When BiBrCa4Te2 [No. 139] is calculated with PBEsol+D3 (remark: without LO-TO splitting), the ω_max(Γ) is 191 cm^-1.